{"compound": "GeSi5N8", "space_group": "Pm", "system": "neutral N interstitial, 42-atom cell", "method": "DFT-LDA", "net μ_spin per cell [μ_B]": 1, "maximum local spin moment [μ_B]": 0.467}
{"compound": "PZT 50/50", "space_group": "Pmm2, No. 25", "system": "bismuth-on-lead substitution (BiPb), 12.5% Bi-doped", "method": "DFT (PBE)", "remark": "doubtful: the moment doesn't fit the electron count, so bands are partly filled on this k-mesh", "net μ_spin per cell [μ_B]": 0.703, "maximum local spin moment [μ_B]": 0.191}
{"compound": "K2PO3F", "space_group": "Pnma", "system": "neutral K vacancy (7-fold site), 28-atom cell", "method": "AM05", "net μ_spin per cell [μ_B]": 1, "maximum local spin moment [μ_B]": 0.110}
{"compound": "Mg2SnSiN4", "space_group": "I-4, No. 82", "system": "neutral missing silicon atom (VSi), 40 atoms/cell", "method": "DFT (PBEsol)", "net μ_spin per cell [μ_B]": 4.001}
{"compound": "ScInNb2O8", "space_group": "P2", "system": "neutral F interstitial, 24-atom cell", "method": "DFT (PBEsol)", "net μ_spin per cell [μ_B]": 1, "maximum local spin moment [μ_B]": 0.339}
{"compound": "Cd3Hg3Se5Te", "space_group": "P3m1, No. 156", "system": "neutral missing selenium atom (VSe) (site 3 of 5), 36 atoms/cell", "method": "PW91", "net μ_spin per cell [μ_B]": 0.000, "maximum local spin moment [μ_B]": 0.000}
{"compound": "Sc5In2N7", "space_group": "C2/m", "system": "neutral Sc vacancy (site 2 of 3), 42-atom cell", "method": "r2SCAN meta-GGA", "remark": "doubtful: the moment doesn't fit the electron count, so bands are partly filled on this k-mesh", "net μ_spin per cell [μ_B]": 2.444, "maximum local spin moment [μ_B]": 0.333}
{"compound": "Ni6GeSi", "space_group": "P4/mmm", "system": "neutral Ge vacancy, 32-atom cell", "method": "DFT (PBEsol)", "net μ_spin per cell [μ_B]": 2.784, "maximum local spin moment [μ_B]": 0.150}
{"compound": "Mg2CdZnO4", "space_group": "Pmm2, No. 25", "system": "neutral missing zinc atom (VZn), 32 atoms/cell", "method": "DFT (PBEsol)", "remark": "doubtful: the moment doesn't fit the electron count, so bands are partly filled on this k-mesh", "net μ_spin per cell [μ_B]": 0.839, "maximum local spin moment [μ_B]": 0.124}
{"compound": "PbSi4C5", "space_group": "R3m, No. 160", "system": "neutral missing silicon atom (VSi) (site 4 of 4), 30 atoms/cell", "method": "HSE06 hybrid DFT", "net μ_spin per cell [μ_B]": 2, "maximum local spin moment [μ_B]": 0.376}
{"compound": "Al3SbP2", "space_group": "Cc, No. 9", "system": "neutral missing phosphorus atom (VP) (site 2 of 2), 36 atoms/cell", "method": "r2SCAN meta-GGA", "net μ_spin per cell [μ_B]": 0.997, "maximum local spin moment [μ_B]": 0.083}
{"compound": "wurtzite zinc oxide", "space_group": "P6_3mc, No. 186", "system": "nitrogen-on-oxygen substitution (NO), on 1 of 18 sublattice sites", "method": "DFT-LDA", "net μ_spin per cell [μ_B]": 0.990, "maximum local spin moment [μ_B]": 0.258}
{"compound": "magnesium metasilicate", "space_group": "C2/m, No. 12", "system": "gallium-on-magnesium substitution (GaMg), on 1 of 6 sublattice sites", "method": "DFT (PBE)", "remark": "doubtful", "net μ_spin per cell [μ_B]": 0.463, "maximum local spin moment [μ_B]": 0.184}
{"compound": "Cs2NiO2", "space_group": "I4/mmm, No. 139", "system": "platinum-on-nickel substitution (PtNi), on 1 of 5 sublattice sites", "method": "DFT (PBEsol)", "net μ_spin per cell [μ_B]": 6.001, "maximum local spin moment [μ_B]": 1.180}
{"compound": "ordered Zr0.5Ti0.5O2", "space_group": "Pmma, No. 51", "system": "neutral native oxygen interstitial (O_i), 48 atoms/cell", "method": "r2SCAN+D3(BJ)", "net μ_spin per cell [μ_B]": 2, "maximum local spin moment [μ_B]": 1.167}
{"compound": "Si3Ge2Sn", "space_group": "P3m1, No. 156", "system": "arsenic-on-germanium substitution (AsGe) (site 1 of 2), 12.5% As-doped", "method": "DFT (PBEsol)", "remark": "doubtful", "net μ_spin per cell [μ_B]": 0.258, "maximum local spin moment [μ_B]": 0.007}